CaMg14TiO16 [Pmmm, #47] was studied in r2SCAN+U, where its energy above the convex hull equals 70 meV/atom and its density ρ equals 3.64 g/cm^3. Mg5Ga [Amm2, #38] was studied in DFT (r2SCAN), where its atomic volume equals 21.1 Å3/atom. Ca2MgZn3Sn4 [P-4m2, #115] was studied in DFT (r2SCAN), where its bulk resistivity times mean free path along the axis where the product is largest equals 144 ×10⁻¹⁶ Ω m². MgNiRhSn [F-43m, #216] was studied in DFT (r2SCAN), where its number of 3d electrons per nickel atom in filled states equals 9.1, its Ni 3d-band center vs. E_F (occupied states) equals -1.84 eV, its number of 4d electrons per rhodium atom in filled states equals 8.7, its Rh 4d-band center vs. E_F (occupied states) equals -2.70 eV, its number of 5s electrons per tin atom in filled states equals 1.4 and its Sn 5s-band center vs. E_F (occupied states) equals -8.73 eV. Within r2SCAN+U shifted to the HSE06 gap, La2ScVO6 [P21/c] is found to have a refractive index n (λ → ∞) of 2.10, an electronic dielectric constant of 4.41, a refractive index n (λ = 589 nm) of 2.15, an optical anisotropy Δn in the long-wavelength limit of 0.058, a birefringence Δn at 589 nm of 0.064 and a ν_d of 32. V2IrGa [Immm, #71] was studied in DFT (r2SCAN), where its ε′(633 nm) equals 5.7 and its imaginary part of the dielectric constant at a wavelength of 633 nm equals 27. Within DFT (r2SCAN), Sr2CaPd7B2 [R-3m, #166] is found to have a width of the hyperbolic region of 0.00 eV and an average interband ε₂ between 800 and 2500 nm of 37. TaAlGe [F222, #22] was studied in DFT (r2SCAN), where its ⟨q_Bader⟩(Ta) equals 0.21 e, its ⟨q_Bader⟩(Al) equals 0.83 e and its ⟨q_Bader⟩(Ge) equals -1.03 e. Within r2SCAN+U, A-site-ordered BaYMn2O6 [C2/m, #12] is found to have a number of 2p electrons per oxygen atom in filled states of 5.1 and an O 2p-band center vs. E_F (occupied states) of -3.44 eV. Within DFT (r2SCAN), Hf6BP2 [P-62m, #189] is found to have an unscreened Drude plasma frequency ħω_p of 2.70 eV, a minimum unscreened ħω_p over polarizations of 1.54 eV, a lowest plasmon excitation energy of 19.49 eV, an α_s (opaque sample) of 45 %, a fraction of daylight transmitted by a 10-nm-thick film of 17 % and a width of the hyperbolic region of 0.16 eV. Ca4Pd3Au [Pmm2, #25] was studied in DFT (r2SCAN), where its bulk modulus B equals 54 GPa. Within DFT (r2SCAN), the 151Eu Mössbauer spectrum of EuH2 [P63/mmc] is found to have a Eu Mössbauer isomer shift with respect to EuF3 of -9.8 mm/s, a quadrupole coupling eQV_zz at the Eu site of 22.07 mm/s, a principal EFG component V_zz at the Eu site of 17.6 ×10²¹ V/m² and a η of the EFG at Eu of 0.00. Within DFT (r2SCAN), CaLaNiAu [Amm2, #38] is found to have a minimum nickel–gold bond distance d_min of 2.73 Å, a minimum lanthanum–nickel bond distance d_min of 3.00 Å and a minimum calcium–gold bond distance d_min of 3.03 Å. Within DFT (r2SCAN), Rh2Sn [Pnma, #62] is found to have an absorptive part of the interband relative permittivity at 3 eV of 12 and an absorptive part of the interband relative permittivity at 5 eV of 7.8. TiVW2 [F-43m] was studied in DFT (r2SCAN), where its CIE L* equals 78, its CIELAB a* equals 0.00, its CIELAB b* equals 2 and its C* equals 2. VRhPdCu [P4mm, #99] was studied in DFT (r2SCAN), where its plasma energy ħω_p equals 2.10 eV, its rms Fermi velocity ⟨v_F²⟩^(1/2) equals 2.92 ×10⁵ m/s, its ρ_0λ product equals 40.9 ×10⁻¹⁶ Ω m², its minimum plasma frequency equals 2.09 eV, its highest plasma frequency ω_p in any direction equals 2.10 eV and its best-axis ρλ equals 37.8 ×10⁻¹⁶ Ω m². C5H7N3O2 [P-1] was studied in r2SCAN+rVV10, where its ratio of bulk to shear moduli (K/G) equals 2.04, its longitudinal acoustic velocity equals 4.19 km s⁻¹, its transverse wave speed c_T equals 2.28 km s⁻¹, its Debye velocity equals 2.55 km s⁻¹, its Debye temperature equals 369 K and its minimum phonon thermal conductivity equals 1.2 W/mK. Within DFT (r2SCAN), Ga2S3 [Imm2, #44] is found to have a number of 4s electrons per gallium atom in filled states of 1.0, a gallium 4s band centre (filled states only, valence band top at zero) of -8.13 eV, a number of 4p electrons per gallium atom in filled states of 1.7, a number of 3p electrons per sulfur atom in filled states of 4.6 and a sulfur 3p band centre (filled states only, valence band top at zero) of -3.12 eV. C7H10N2O2 [P-1, #2] was studied in r2SCAN+rVV10, where its elastic stiffness C44 equals 14.7 GPa, its elastic stiffness C55 equals 7.6 GPa, its elastic stiffness C66 equals 5.5 GPa, its elastic stiffness C14 equals -0.8 GPa, its elastic stiffness C15 equals -0.1 GPa and its elastic stiffness C16 equals -0.4 GPa. Within r2SCAN+rVV10, Ba2CeAg2S5 [C2/m, #12] is found to have a principal EFG component V_zz at the Ag site of 6.32 ×10²¹ V/m², a η of the EFG at Ag of 0.29, a principal EFG component V_zz at the Ba site of 7.44 ×10²¹ V/m², a η of the EFG at Ba of 0.26, an abs(C_Q) for Ba of 42.4 MHz and a highest-frequency Ba NQR line of 21.5 MHz. Within r2SCAN+rVV10, Na3CuSnSe4 [P21/c, #14] is found to have an elastic stiffness C46 of 1.3 GPa. Within DFT (r2SCAN), HfNb2Mo [Immm, #71] is found to have a DOS at the Fermi level of 1.02 per eV per atom. Within DFT (r2SCAN), Mg4Al3 [P6/mmm, #191] is found to have an intensity reflection coefficient at 450 nm of 83 %, an intensity reflection coefficient at 550 nm of 88 %, an intensity reflection coefficient at 633 nm of 88 % and an intensity reflection coefficient at 650 nm of 88 %. Within DFT (r2SCAN), Mo2Rh6Pt [C2/m] is found to have a width of the hyperbolic region of 0.00 eV and an average interband ε₂ between 800 and 2500 nm of 99. MgZr6N [P-1, #2] was studied in DFT (r2SCAN), where its unscreened Drude plasma frequency ħω_p equals 2.24 eV, its minimum unscreened ħω_p over polarizations equals 1.79 eV, its lowest plasmon excitation energy equals 14.90 eV, its −ε_1/ε_2 at 633 nm equals 0.11, its α_s (opaque sample) equals 42 % and its fraction of daylight transmitted by a 10-nm-thick film equals 24 %. La4Rh2In5 [P2/m, #10] was studied in DFT (r2SCAN), where its ΔH_f equals -0.69 eV per atom. Within DFT (r2SCAN), Ba4Sr [I4/m] is found to have a Ba local moment of 0.06 μB. Within r2SCAN+rVV10, CuGaTiTe3 [P21/m] is found to have a Cu-3d N(E_F) per eV per Cu atom of 0.010, a Ga-4s N(E_F) per eV per Ga atom of 0.021, a Ga-4p N(E_F) per eV per Ga atom of 0.020, a Ti-3d N(E_F) per eV per Ti atom of 0.44, a Te-5s N(E_F) per eV per Te atom of 0.002 and a Te-5p N(E_F) per eV per Te atom of 0.029. Within r2SCAN+U+rVV10, RbWOBr4 [C2/m, #12] is found to have a principal EFG component V_zz at the O site of 1.14 ×10²¹ V/m², a η of the EFG at O of 0.48, an abs(C_Q) for O of 0.707 MHz and a highest-frequency O NQR line of 0.203 MHz. (C2H10N2)Br2 [C2/m, #12] was studied in r2SCAN+rVV10, where its electron DOS mass m_de equals 1.0 m₀, its N_C (300 K) equals 2.7e+19 per cm³, its ΔE to next CB equals 0.39 eV, its m_h equals 5.6 m₀, its hole DOS mass m_dh equals 10 m₀ and its effective DOS N_v (T = 300 K) equals 8.4e+20 per cm³. Tl2AgNpCl8 [P2/m, #10] was studied in r2SCAN+rVV10, where its atomic volume equals 30.0 Å3/atom. Within r2SCAN+U, AmTiSi3O9 [P-6c2, #188] is found to have a DOS at the Fermi level of 0.32 per eV per atom.